DFT results

Calculations on γ-Sr$_2$GeSe$_4$ (-0.75% (001) biaxial strain) with DFT-PBEsol yield an energy relative to the unstrained structure of 0.482 meV per atom and a direction-averaged in-plane stress σ$_{ip}$ (positive for tension) of -0.370 GPa.

With PET-OMat-S (machine-learned potential), we obtain for AgLi2PS4 (space group I-42m) (+6.75% shear strain between [100] and [001]) an energy relative to the unstrained structure of 5.073 meV per atom and a shear stress of 1.181 GPa.

With MACE-MPA-0 (machine-learned potential), we obtain for SrCu3O4 (space group Cmmm) (-1% uniaxial strain along [010]) an energy relative to the unstrained structure of 0.979 meV per atom and an applied uniaxial stress (σ > 0 for tension) of -2.263 GPa.

Calculations on MgZrZn intermetallic (space group P4/nmm) (ε$_{biax}$ = +3.6% in the (001) plane, all other strains zero) with PET-MAD-S 1.6 (machine-learned potential) (remark: doubtful: it relaxed to a cell whose proportions differ from the given one's by over 8%) yield an energy relative to the unstrained structure of 21.74 meV per atom and a direction-averaged in-plane stress σ$_{ip}$ (positive for tension) of 4.610 GPa.

With DFT-PBEsol, we obtain for the yttrium nitride YN (space group P6$_3$/mmc) (shear strain of +3% between the [1$\bar{1}$00] and [11$\bar{2}$0] directions) an energy relative to the unstrained structure of 0.862 meV per atom and a shear stress of 0.549 GPa.

With DFT-r2SCAN, we obtain for RbAlPH (space group P63mc) (+3% biaxial strain in the (0001) plane, other dimensions held) an energy relative to the unstrained structure of 14.42 meV per atom and a direction-averaged in-plane stress σ$_{ip}$ (positive for tension) of 3.309 GPa.

Calculations on HgZnSSe (space group R3m) (-1.5% (0001) biaxial strain) with optPBE-vdW yield an energy relative to the unstrained structure of 3.190 meV per atom and a direction-averaged in-plane stress σ$_{ip}$ (positive for tension) of -1.280 GPa.

Calculations on MgZnCuInS$_4$ (space group I$\bar{4}$) (shear strain of +2.25% between the [001] and [110] directions) with MACE-MPA-0 (machine-learned potential) yield an energy relative to the unstrained structure of 1.233 meV per atom and a shear stress of 0.804 GPa.

Calculations on CsRbLiInH$_6$ (space group P3m1) (+1.6% (0001) biaxial strain) with PET-MAD-S 1.6 (machine-learned potential) yield an energy relative to the unstrained structure of 1.184 meV per atom and a direction-averaged in-plane stress σ$_{ip}$ (positive for tension) of 0.663 GPa.

Calculations on Na$_2$YBiTe$_3$Se (space group Pm) (-1% (010) biaxial strain) with DFT-PBEsol yield an energy relative to the unstrained structure of 1.220 meV per atom and a direction-averaged in-plane stress σ$_{ip}$ (positive for tension) of -0.660 GPa.

Calculations on InGa$_2$P$_2$Sb (space group Imm2) (-2.25% [010] uniaxial strain, lateral dimensions fixed) with DFT-PBEsol yield an energy relative to the unstrained structure of 4.921 meV per atom and an applied uniaxial stress (σ > 0 for tension) of -2.927 GPa.

With DFT-r2SCAN, we obtain for ZnSe (space group R3m) (-2% biaxial strain in the (0001) plane) an energy relative to the unstrained structure of 7.913 meV per atom and a direction-averaged in-plane stress σ$_{ip}$ (positive for tension) of -2.860 GPa.

Calculations on zincblende BeS (space group F$\bar{4}$3m) (under uniaxial strain of +1% in the [110] direction) with PET-OMat-S+D3(BJ) (machine-learned potential) yield an energy relative to the unstrained structure of 0.712 meV per atom and an applied uniaxial stress (σ > 0 for tension) of 1.667 GPa.

Calculations on KMgPCl$_6$ (space group P312) (ε$_{biax}$ = +3.6% in the (10$\bar{1}$0) plane, all other strains zero) with vdW-DF3-opt1 yield an energy relative to the unstrained structure of 9.086 meV per atom and a direction-averaged in-plane stress σ$_{ip}$ (positive for tension) of 1.408 GPa.

With DFT-PBEsol, we obtain for rocksalt CdS (ε$_{biax}$ = +3% in the (111) plane, all other strains zero) an energy relative to the unstrained structure of 19.44 meV per atom and a direction-averaged in-plane stress σ$_{ip}$ (positive for tension) of 4.966 GPa.

Calculations on D022 VNi$_3$ (-1.5% (001) biaxial strain) with MEAM (force field) yield an energy relative to the unstrained structure of 6.651 meV per atom and a direction-averaged in-plane stress σ$_{ip}$ (positive for tension) of -6.243 GPa.

Calculations on the lanthanum yttrium copper sulfide LaYCu$_2$S$_4$ (space group P$\bar{3}$m1) (+0.75% (11$\bar{2}$0) biaxial strain) with optB88-vdW yield an energy relative to the unstrained structure of 1.133 meV per atom and a direction-averaged in-plane stress σ$_{ip}$ (positive for tension) of 0.828 GPa.

Calculations on Sc2InN3 (space group Immm) (+1.6% biaxial strain in the (010) plane) with DFT-r2SCAN yield an energy relative to the unstrained structure of 6.385 meV per atom and a direction-averaged in-plane stress σ$_{ip}$ (positive for tension) of 5.455 GPa.

With GFN1-xTB (tight binding), we obtain for InGa$_6$P$_5$As$_2$ (space group R3m) (under uniaxial strain of -2.25% in the [11$\bar{2}$0] direction) an energy relative to the unstrained structure of 3.497 meV per atom and an applied uniaxial stress (σ > 0 for tension) of -2.200 GPa.

Calculations on the lanthanum gold sulfide La$_3$AuS$_6$ (space group P$\bar{1}$) (-2.4% (001) biaxial strain) with r2SCAN+SOC yield an energy relative to the unstrained structure of 9.932 meV per atom and a direction-averaged in-plane stress σ$_{ip}$ (positive for tension) of -2.582 GPa.

Calculations on the calcium sulfide CaS (space group P6$_3$/mmc) (under uniaxial strain of +0.5% in the [11$\bar{2}$0] direction) with BEEF-vdW yield an energy relative to the unstrained structure of 0.131 meV per atom and an applied uniaxial stress (σ > 0 for tension) of 0.426 GPa.

Calculations on MgHgSn2As3P (space group P1) (+2.25% biaxial strain in the (001) plane) with DFT (LDA) yield an energy relative to the unstrained structure of 5.777 meV per atom and a direction-averaged in-plane stress σ$_{ip}$ (positive for tension) of 1.539 GPa.

With DFT-r2SCAN, we obtain for ScTaO4 (space group I-4m2) (-2.25% uniaxial strain along [001]) an energy relative to the unstrained structure of 3.145 meV per atom and an applied uniaxial stress (σ > 0 for tension) of -3.152 GPa.

With MEAM (force field), we obtain for Nb$_5$Fe intermetallic (space group P4/mmm) (+0.8% (001) biaxial strain) an energy relative to the unstrained structure of 1.369 meV per atom and a direction-averaged in-plane stress σ$_{ip}$ (positive for tension) of 1.589 GPa.